DFT results

Crystal; Symmetry; Theory; Computed bandgap energy [eV]
SrCaAuP; F-43m; rSCAN; 0.68